Computed values

DFT-LDA gives Zn4Te3Se in P-43m, cubic a calculated smallest valence-to-conduction band gap at the same k-point of 1.012 eV.
r2SCAN meta-GGA predicts that lanthanum copper oxysulfide (LaCuOS) in P4/nmm, tetragonal has a calculated smallest valence-to-conduction band gap at the same k-point of 1.964 eV. In the lab, it shows a band gap of 3.1 eV (298 K).
TPSS predicts that SiGeO4 in Cmmm, orthorhombic has a calculated smallest valence-to-conduction band gap at the same k-point of 2.877 eV.
DFT (PBE) predicts that NaBrF in I4/mmm, tetragonal has a calculated smallest valence-to-conduction band gap at the same k-point of 1.082 eV.